compound	symmetry	case	theory	remark	result
Sr3CaAl8	#8	neutral point defect V_Al (site 1 of 4), 36-atom cell, from the pure elements	rev-vdW-DF2	doubtful: it includes the strain energy of another functional's geometry	formation energy 1.4 eV
LaIrSbO	#129	neutral point defect Sb_Ir, 32-atom cell	HISS	-	density of states within about 0.4 eV of the Fermi level 0.164 states/eV per atom
Ca4AlSn3	I4/mcm	(101) surface, 13.3 Å film	DFT-PBEsol	-	density of states within about 0.2 eV of the Fermi level 0.329 states/eV per atom
Pt4Cu3Sn(100) surface	#139	6.0 Å film	DFT-r2SCAN	-	work function 4.9 eV
SrYAgSSe2	#63	-	DFT-PBEsol	-	volume 24 Å³/atom
Cd3B2O6	#2	neutral point defect V_Cd (site 3 of 3), 44-atom cell, from the pure elements	DFT-HSE06	doubtful: it includes the strain energy of another functional's geometry	formation energy 5.9 eV
Mg3Sc3Rh2	#189	-	r²SCAN-L	-	density of states within about 0.4 eV of the Fermi level 0.745 states/eV per atom
TaNb2W3	#123	-	DFT (LDA)	doubtful: it includes the strain energy of another functional's geometry	formation energy -0.1 eV/atom
MgP2H10O10	#2	point defect Ge_P, 1 in 4	optB88-vdW	-	net spin moment of the cell 1 μB; largest spin moment on one atom 0.105 μB
Pt4PdCu7	#164	-	MS-PBEl	-	density of states within about 0.4 eV of the Fermi level 0.435 states/eV per atom
Co2Ru4Ni6Cu3	C2/m	-	DFT-HSE06	-	net magnetic moment 0.7 μB/atom
MoCoNi2	#139	neutral point defect Co_Ni, 36-atom cell, from the pure elements	MACE-MPA-0 (machine-learned potential)	-	formation energy 0.1 eV
Zn2GeO4	I41/amd	In substituting for Ge, 1 in 4	PET-OMat-S (machine-learned potential)	-	substitution energy 2.0 eV
strontium trisulfide (SrS3)	#41	(010) facet, 16.1 Å film	DFT (LDA)	-	ionization energy 5.1 eV
TiCu3Al2	P63/mmc	In substituting for Al, 1 in 12	HSEsol	-	density of states within about 0.4 eV of the Fermi level 0.367 states/eV per atom
PtPdF5	#15	neutral point defect Pt_Pd, 28-atom cell	DFT-HSE06	-	density of states within about 0.4 eV of the Fermi level 0.032 states/eV per atom
Al4CO4	Cmc21	H substituting for O (site 2 of 3), 1 in 16	DFT-r2SCAN	-	net spin moment of the cell 1 μB; largest spin moment on one atom 0.081 μB
RhCu4	I4/m	neutral O interstitial, 30-atom cell	BEEF-vdW	-	density of states within about 0.4 eV of the Fermi level 0.595 states/eV per atom
Ca2Pt2In	#15	-	DFT-r2SCAN	-	volume 23 Å³/atom
Hf2Co2Zn	-	(010)-oriented film, about 10 Å thick (on the ordered crystal's own axes), with Cu for the outermost Co	DFT-r2SCAN	-	density of states within about 0.2 eV of the Fermi level 0.827 states/eV per atom
Zr2Ti3Ni2	C2/m	Co substituting for Ni, 1 in 8	DFT-r2SCAN	-	substitution energy 0.2 eV
Mg2La8In	#12	-	r²SCAN+SOC	-	formation energy -0.2 eV/atom
Ta3Mo3CN3	P4mm	W substituting for Mo (next to 2 N), 1 in 12	DFT-HSE06	-	substitution energy 0.3 eV
PdCu5Zn6	Cmmm	(010) surface, 17.2 Å film	DFT-PBEsol	-	surface energy 1.6 J/m2
Ba2SnBi2(100) surface	#127	16.8 Å film	DFT-HSE06	doubtful: it includes the strain energy of another functional's geometry	surface energy 0.3 J/m2
Hf3Zr3NiSb2	#157	neutral point defect V_Zr, 27-atom cell, from the pure elements	DFT-r2SCAN	-	formation energy 3.1 eV
BaSr3Zr4O12	#6	point defect La_Zr (site 1 of 2), 1 in 8	B3LYP	-	calculated widest gap near the Fermi level 4.496 eV; calculated gap between filled and empty levels 0.000 eV; net spin moment of the cell 1 μB; largest spin moment on one atom 0.225 μB
La6GeBi2Te3	#12	neutral point defect Ge_Te (site 2 of 2), 36-atom cell	DFT-HSE06	-	density of states within about 0.4 eV of the Fermi level 0.267 states/eV per atom
ThBrCl	#11	nanosheet, 2 layers	r²SCAN+SOC	-	work function 4.7 eV
Ag5Al7	#6	neutral point defect V_Al (site 1 of 5), 24-atom cell	DFT-r2SCAN	-	mean outward shift of the defect site's first shell of neighbours -0.033 Å; largest shift of a host atom 0.071 Å
Ge	P43212	-	GAM	-	calculated band gap 0.3 eV
Nb2Ir6Al3Si	I4mm	-	MACE-MPA-0 (machine-learned potential)	-	volume 14 Å³/atom